Relaxed structures from a DFT study of SiHI2 adsorbed on Si-terminated tetragonal WSi2(112) precovered with 6.4 Br per nm²

They can include metastable forms and reference structures, such as a clean host or a free molecule. Learned potentials proposed many of the starting structures, and made any amorphous part.

A slab (Br8HI2Si61W24), relaxed in rev-vdW-DF2 with the first 48 atoms held:
96
Lattice="12.8777 0 0 -3.2607 9.6582 0 0 0 25" pbc="T T F"
Si 3.079 3.092 6
Si 9.518 3.092 6
Si -0.154 6.311 6
Si 6.285 6.311 6
Si 3.051 9.531 6
Si 9.49 9.531 6
Si 5.51 2.3 6.67
Si 11.949 2.3 6.67
Si 2.276 5.519 6.67
Si 8.715 5.519 6.67
Si -0.957 8.739 6.67
Si 5.482 8.739 6.67
W 1.479 1.485 7.322
W 7.918 1.485 7.322
W 4.685 4.705 7.322
W 11.124 4.705 7.322
W 1.451 7.924 7.322
W 7.89 7.924 7.322
Si 3.887 0.671 7.973
Si 10.326 0.671 7.973
Si 0.654 3.89 7.973
Si 7.093 3.89 7.973
Si 3.86 7.109 7.973
Si 10.299 7.109 7.973
Si 3.085 3.098 8.643
Si 9.524 3.098 8.643
Si -0.148 6.317 8.643
Si 6.29 6.317 8.643
Si 3.057 9.537 8.643
Si 9.496 9.537 8.643
W 5.493 2.283 9.294
W 11.932 2.283 9.294
W 2.26 5.503 9.294
W 8.699 5.503 9.294
W -0.973 8.722 9.294
W 5.465 8.722 9.294
Si 1.462 1.468 9.946
Si 7.901 1.468 9.946
Si 4.668 4.688 9.946
Si 11.107 4.688 9.946
Si 1.435 7.907 9.946
Si 7.874 7.907 9.946
Si 3.893 0.676 10.616
Si 10.332 0.676 10.616
Si 0.66 3.896 10.616
Si 7.099 3.896 10.616
Si 3.866 7.115 10.616
Si 10.304 7.115 10.616
W 3.085 3.071 11.275
W 9.512 3.086 11.273
W -0.147 6.313 11.251
W 6.282 6.307 11.285
W 3.033 9.536 11.251
W 9.493 9.533 11.272
Si 5.438 2.346 11.893
Si 11.969 2.272 11.904
Si 2.291 5.499 11.886
Si 8.705 5.514 11.87
Si -0.966 8.741 11.876
Si 5.442 8.709 12.077
Si 8.061 1.409 12.586
Si 1.438 7.928 12.617
Si 11.12 4.688 12.701
Si 7.906 7.957 12.726
Si 1.458 1.45 12.76
Si 4.694 4.678 12.851
W 0.655 3.907 13.121
W 10.329 7.101 13.115
W 10.425 0.728 13.205
W 7.163 3.928 13.219
W 3.802 7.12 13.216
W 3.897 0.608 13.269
Si 9.564 3.082 13.849
Si -0.168 6.24 13.832
Si 6.468 6.261 13.82
Si 2.967 3.243 13.865
Si 9.521 9.476 13.898
Si 6.221 1.591 14.014
Si 9.014 5.454 14.477
Si 2.229 5.591 14.522
Si -0.858 8.525 14.483
Si 2.673 9.002 14.509
Si 11.946 2.521 14.554
Si 5.127 7.511 15.243
Br 6.205 9.586 15.569
Br 3.317 1.8 15.696
Br 6.574 3.162 15.793
Br 2.127 5.269 16.749
Br 8.889 5.628 16.721
Br -0.83 8.146 16.722
Br 2.611 9.071 16.81
Si 11.42 2.45 16.905
H 9.932 2.328 17.009
Br 5.386 6.687 17.299
I 12.434 0.38 17.794
I -0.912 4.255 18.484

A slab (Br8HI2Si61W24), relaxed in rev-vdW-DF2 with the first 48 atoms held:
96
Lattice="12.8777 0 0 -3.2607 9.6582 0 0 0 25" pbc="T T F"
Si 3.079 3.092 6
Si 9.518 3.092 6
Si -0.154 6.311 6
Si 6.285 6.311 6
Si 3.051 9.531 6
Si 9.49 9.531 6
Si 5.51 2.3 6.67
Si 11.949 2.3 6.67
Si 2.276 5.519 6.67
Si 8.715 5.519 6.67
Si -0.957 8.739 6.67
Si 5.482 8.739 6.67
W 1.479 1.485 7.322
W 7.918 1.485 7.322
W 4.685 4.705 7.322
W 11.124 4.705 7.322
W 1.451 7.924 7.322
W 7.89 7.924 7.322
Si 3.887 0.671 7.973
Si 10.326 0.671 7.973
Si 0.654 3.89 7.973
Si 7.093 3.89 7.973
Si 3.86 7.109 7.973
Si 10.299 7.109 7.973
Si 3.085 3.098 8.643
Si 9.524 3.098 8.643
Si -0.148 6.317 8.643
Si 6.29 6.317 8.643
Si 3.057 9.537 8.643
Si 9.496 9.537 8.643
W 5.493 2.283 9.294
W 11.932 2.283 9.294
W 2.26 5.503 9.294
W 8.699 5.503 9.294
W -0.973 8.722 9.294
W 5.465 8.722 9.294
Si 1.462 1.468 9.946
Si 7.901 1.468 9.946
Si 4.668 4.688 9.946
Si 11.107 4.688 9.946
Si 1.435 7.907 9.946
Si 7.874 7.907 9.946
Si 3.893 0.676 10.616
Si 10.332 0.676 10.616
Si 0.66 3.896 10.616
Si 7.099 3.896 10.616
Si 3.866 7.115 10.616
Si 10.304 7.115 10.616
W -0.159 6.316 11.248
W 6.277 6.31 11.245
W 3.094 3.078 11.29
W 9.529 3.082 11.271
W 3.052 9.532 11.26
W 9.467 9.533 11.282
Si 11.94 2.291 11.883
Si 2.28 5.498 11.883
Si 8.675 5.525 11.925
Si -0.979 8.727 11.884
Si 5.393 8.78 11.895
Si 5.515 2.248 12.093
Si 7.949 1.52 12.619
Si 1.417 7.886 12.554
Si 4.728 4.713 12.662
Si 7.931 7.86 12.686
Si 1.478 1.46 12.769
Si 11.11 4.691 12.768
W 0.666 3.901 13.12
W 10.326 7.126 13.147
W 3.894 0.601 13.208
W 7.164 3.958 13.197
W 3.832 7.122 13.165
W 10.366 0.739 13.251
Si 3.007 3.25 13.849
Si -0.206 6.267 13.84
Si 9.551 3.076 13.853
Si 9.505 9.463 13.875
Si 5.978 8.175 14.125
Si 2.625 9.02 14.328
Si 5.966 5.869 14.448
Si -0.587 2.207 14.495
Si 2.115 5.708 14.538
Si -0.923 8.739 14.526
Si 9.029 5.388 14.556
Si 4.402 1.902 15.203
Br 6.589 2.748 15.504
Br 9.675 0.051 15.839
Br 2.858 9.066 16.621
Br -0.465 2.147 16.749
Br 5.511 5.79 16.68
Br 1.835 5.494 16.771
Br -0.935 8.489 16.759
H -1.839 5.448 16.919
Si 9.544 5.356 16.885
Br 3.631 2.162 17.272
I 8.687 7.31 18.132
I 8.973 3.326 18.195

A slab (Br8Si60W24), relaxed in rev-vdW-DF2 with the first 48 atoms held:
92
Lattice="12.8777 0 0 -3.2607 9.6582 0 0 0 25" pbc="T T F"
Si 3.079 3.092 6
Si 9.518 3.092 6
Si -0.154 6.311 6
Si 6.285 6.311 6
Si 3.051 9.531 6
Si 9.49 9.531 6
Si 5.51 2.3 6.67
Si 11.949 2.3 6.67
Si 2.276 5.519 6.67
Si 8.715 5.519 6.67
Si -0.957 8.739 6.67
Si 5.482 8.739 6.67
W 1.479 1.485 7.322
W 7.918 1.485 7.322
W 4.685 4.705 7.322
W 11.124 4.705 7.322
W 1.451 7.924 7.322
W 7.89 7.924 7.322
Si 3.887 0.671 7.973
Si 10.326 0.671 7.973
Si 0.654 3.89 7.973
Si 7.093 3.89 7.973
Si 3.86 7.109 7.973
Si 10.299 7.109 7.973
Si 3.085 3.098 8.643
Si 9.524 3.098 8.643
Si -0.148 6.317 8.643
Si 6.29 6.317 8.643
Si 3.057 9.537 8.643
Si 9.496 9.537 8.643
W 5.493 2.283 9.294
W 11.932 2.283 9.294
W 2.26 5.503 9.294
W 8.699 5.503 9.294
W -0.973 8.722 9.294
W 5.465 8.722 9.294
Si 1.462 1.468 9.946
Si 7.901 1.468 9.946
Si 4.668 4.688 9.946
Si 11.107 4.688 9.946
Si 1.435 7.907 9.946
Si 7.874 7.907 9.946
Si 3.893 0.676 10.616
Si 10.332 0.676 10.616
Si 0.66 3.896 10.616
Si 7.099 3.896 10.616
Si 3.866 7.115 10.616
Si 10.304 7.115 10.616
W 3.075 3.077 11.276
W 9.515 3.077 11.265
W -0.145 6.309 11.262
W 6.281 6.305 11.295
W 3.035 9.537 11.252
W 9.49 9.535 11.261
Si 11.955 2.285 11.873
Si 5.434 2.354 11.897
Si 2.294 5.503 11.885
Si 8.709 5.508 11.873
Si -0.96 8.738 11.872
Si 5.439 8.7 12.076
Si 8.063 1.405 12.589
Si 1.445 7.939 12.61
Si 1.473 1.44 12.732
Si 11.115 4.679 12.73
Si 7.9 7.949 12.711
Si 4.71 4.694 12.87
W 10.323 7.107 13.11
W 10.432 0.727 13.218
W 0.653 3.915 13.151
W 7.164 3.92 13.208
W 3.798 7.132 13.232
W 3.895 0.611 13.263
Si 9.568 3.066 13.836
Si 6.504 6.244 13.844
Si -0.174 6.272 13.841
Si 2.999 3.317 13.864
Si 9.557 9.448 13.854
Si 6.226 1.577 14.012
Si -0.705 2.246 14.357
Si 9.109 5.376 14.486
Si -0.883 8.558 14.496
Si 2.653 8.998 14.531
Si 2.175 5.654 14.556
Si 5.164 7.519 15.243
Br 6.294 9.583 15.643
Br 3.324 1.844 15.658
Br 6.611 3.132 15.793
Br -1.169 8.439 16.748
Br 1.905 5.281 16.779
Br 9.133 5.397 16.75
Br 2.488 9.019 16.818
Br 5.345 6.638 17.288
